First-principles data

Q: What does r2SCAN molecular dynamics give for a PKA on the W sublattice of WS$_2$ (2H polytype, bonded to 6 S, 150-atom cell at 0 K, at r2SCAN+rVV10's lattice, kicked about 3° off [10-10], 65° from pointing at a bonded neighbour, on a line that passes 1.4 Å from the W atom 2.8 Å ahead)?
A: The greatest kinetic energy of any other atom (after a recoil of 6.91 eV) is 0.4 eV, the greatest kinetic energy of any other atom (after a recoil of 11.9 eV) is 1.4 eV, the greatest kinetic energy of any other atom (after a recoil of 17.2 eV) is 3.2 eV, the greatest kinetic energy of any other atom (after a recoil of 20.6 eV) is 4.4 eV, the greatest kinetic energy of any other atom (after a recoil of 24.8 eV) is 5.8 eV and the greatest kinetic energy of any other atom (after a recoil of 29.7 eV) is 7.3 eV.

Q: What does r2SCAN molecular dynamics give for a PKA on the N sublattice of BN (F$\bar{4}$3m) (bonded to 4 B, 184-atom cell at 0 K, kicked about 3° off [-1-1-1], 3° from pointing at a bonded neighbour, on a line that passes 0.1 Å from the B atom 1.6 Å ahead)?
A: The greatest kinetic energy of any other atom (after a recoil of 11.9 eV) is 5.0 eV, the greatest kinetic energy of any other atom (after a recoil of 17.2 eV) is 8.3 eV, the greatest kinetic energy of any other atom (after a recoil of 20.6 eV) is 10.7 eV, the greatest kinetic energy of any other atom (after a recoil of 24.8 eV) is 13.5 eV, the greatest kinetic energy of any other atom (after a recoil of 27.1 eV) is 15.3 eV and the greatest kinetic energy of any other atom (after a recoil of 29.7 eV) is 17.2 eV.

Task: estimate the r2SCAN molecular dynamics result for a PKA on the Hf sublattice of HfO$_2$ (monoclinic baddeleyite structure, axes a < b < c, β = 99°, bonded to 7 O, 192-atom cell at 0 K, kicked along [-0.6 -0.44 1], 25° from pointing at a bonded neighbour, on a line that passes 0.9 Å from the O atom 2.0 Å ahead).
Answer: greatest kinetic energy of any other atom (after a recoil of 35.7 eV) 7.7 eV, greatest kinetic energy of any other atom (after a recoil of 42.8 eV) 9.9 eV and greatest kinetic energy of any other atom (after a recoil of 51.4 eV) 12.4 eV

Task: estimate the r2SCAN molecular dynamics result for a PKA on the Se sublattice of WSe$_2$ (2H polytype, bonded to 3 W, 150-atom cell at 0 K, at r2SCAN+rVV10's lattice, kicked about 3° off [000-1], 128° from pointing at a bonded neighbour, on a line that passes 0.2 Å from the W atom 4.9 Å ahead).
Answer: greatest kinetic energy of any other atom (after a recoil of 51.4 eV) 22.7 eV